First-principles data

## Si, interstitial tungsten, charge +1, spin 1/2, about C3v symmetry, nucleus: Si with 4 Si at 2.34 to 2.38 Å and 1 W at 2.50 Å, 2.5 Å from the atom with the most spin
PBEsol on HSE06 geometries results
remark: sensitive to the k-mesh; rough, as it's sensitive to the k-mesh; the isotropic part lacks core polarization
²⁹Si isotropic hyperfine coupling constant: 6.13 MHz
²⁹Si dipolar hyperfine coupling T (A∥ = a_iso + 2T): -1.03 MHz